Calculated properties

- (CH3)3CN* on Mo(110), 1.12 nm² cell: rev-vdW-DF2 (remark: not checked against measurements; a forced packing, past saturation) ΔE_f per adsorbate at θ = 4.5 nm⁻² (ref. CH4(g), NH3(g), H2(g)) 1.88 eV
- an adlayer of atomic O on Si/Ti-terminated C54-TiSi2(131) (axes a < b < c), 1.11 nm² cell: r2SCAN+rVV10//rev-vdW-DF2 (remark: not checked against measurements; the surface itself rearranges; at best metastable in rev-vdW-DF2; may be far too high, as forms that rebuild the surface were set aside) mean formation energy per adsorbate at 16.3 per nm², against O2(g) -4.02 eV
- B adatom overlayer on Ru(10-11), 0.93 nm² cell: optB88-vdW//rev-vdW-DF2 average formation energy per adsorbate at a coverage of 22.7 nm⁻², relative to gas-phase BH3 and H2 -1.24 eV, average formation energy per adsorbate at a coverage of 23.8 nm⁻², relative to gas-phase BH3 and H2 -1.23 eV
- layer of atomically adsorbed oxygen on the (110) face of tetragonal MoSi2 terminated by molybdenum and silicon, 1.25 nm² cell: RPBE//rev-vdW-DF2 (remark: not checked against measurements; lies above a mixture of thinner and denser layers in rev-vdW-DF2) mean formation energy per adsorbate at 8.0 per nm², against O2(g) -2.69 eV